Simulation summary

Crystal & Space group & System & Method & Total magnetic moment per atom [μB/atom] \\
\hline
BaMn2Ge2 & I4/mmm & (100) surface, 6.0 Å film & HSEsol & 1.24 \\
BaFe2H6 (10-11) & P6/mmm & 9.2 Å slab & r²SCAN & 0.59 \\